First-principles data

When the gas-phase reaction H2O + SiF(OSiH3)3 → HF + Si(OH)(OSiH3)3 (second reactant: a molecular model of a fluoride; surface modeled: silica) is calculated with PW6B95-D3(BJ)//ωB97X-D3(BJ) (remark: not checked against measurements), the activation enthalpy ΔH‡ at 298 K for the singlet pathway from isolated reactants is 101.1 kJ mol⁻¹. When the gas-phase reaction Y(dmap)3 + H2O → Y(OH)(dmap)2 + Hdmap (dmap: 1-dimethylamino-2-propoxo) is calculated with PBE0-D3(BJ) (remark: not checked against measurements; the saddle lies below the separated products; the reactants first form a complex; the barrier from the reactants' complex may be much higher), the one-step barrier height in enthalpy at 298 K with respect to the free reactants is -55.8 kJ mol⁻¹ and the activation entropy ΔS‡ at 298 K and 1 bar, elementary step, referenced to the isolated reactants is -168 J/(mol K). When the oxidative addition reaction Pt(CH3)2 + CH3OH → PtH(CH3O)(CH3)2 in the gas phase is calculated with r2SCAN-D4//ωB97X-D3(BJ) (remark: the same calculation in ωB97M-V missed its lab check on activation energies), the activation enthalpy ΔH‡ at 298 K for the singlet pathway from isolated reactants is 40.9 kJ mol⁻¹. When the gas-phase reaction Se(NHtBu)2 → Se(NH2)(NHtBu) + Me2C=CH2 is calculated with CCSD(T)//PBE0-D3(BJ) (remark: not checked against measurements), the ΔH‡_298K for a single step is 274.3 kJ mol⁻¹. When the gas-phase reaction SiF3(OEt) → SiF3(OH) + C2H4 is calculated with PBE0-D3(BJ) (remark: not checked against measurements), the ΔH‡_298K for a single step is 240.9 kJ mol⁻¹ and the Δ‡S (one step, 298 K, 1 bar) is 7 J/(mol K). When the gas-phase reaction SiCl3(CH2CH2CH3) + Si(OH)(NH2)3 → Si(NH2)3(OSiCl2(CH2CH2CH3)) + HCl (second reactant: a molecular model of a silanol on nitride; surface modeled: silicon nitride) is calculated with PBE0-D3(BJ)//ωB97X-D3(BJ) (remark: not checked against measurements; part of the path wasn't followed, so the barrier may be higher), the activation enthalpy ΔH‡ at 298 K for the singlet pathway from isolated reactants is 33.5 kJ mol⁻¹. We ran r2SCAN-D4//PBE0-D3(BJ) on the gas-phase reaction Y(OtBu)3 → Y(OH)(OtBu)2 + Me2C=CH2 (remark: not checked against measurements) and found that its ΔH‡_298K for a single step is 252.6 kJ mol⁻¹. When the gas-phase reaction SnH3I → SnH2 + HI is calculated with r2SCAN-D4//PBE0-D3(BJ) (remark: not checked against measurements; the saddle lies below the separated products), the ΔH‡_298K for a single step is 156.6 kJ mol⁻¹.